Si(111), with one H on each top Si atom, etch step (*Si)GeCl3 + Cl(g) → *Si• + GeCl4(g) (Cl• breaking the last Ge-Si back bond, from the Ge side), 1.15 nm² cell / r2SCAN+rVV10 (remark: this method missed its lab check on barriers; its electronic state is in doubt; semilocal DFT tends to lower or remove radicals' barriers; the saddle covers only a later part of the step) / ETS − EIS 0.12 eV / effective barrier including desorption, defined as the largest rise from any state to a later state 0.33 eV
OH-terminated SiO2(101) (α-cristobalite, single silanols, 4.9 OH nm⁻²), etch step (*CH2)(*O)2SiF + H2O(g) → (*CH2)(*O)SiF(OH) + *OH (H2O breaking the Si-O back bond; CH2 in place of one of the site's O neighbours), simulation box with 1.63 nm² in-plane area / rev-vdW-DF2//r2SCAN+rVV10 (remark: r2SCAN+rVV10 missed its lab check on barriers; a higher saddle may lie on the way) / Ea (from the adsorbed state) 1.63 eV / relative TS energy (separated reactants = 0) 1.01 eV / reverse activation barrier 1.04 eV